{"formula": "ordered MgHf0.5Zr4.5", "sg": "P4/mmm, #123", "xc": "r2SCAN meta-GGA", "formation energy [eV/atom]": 0.0}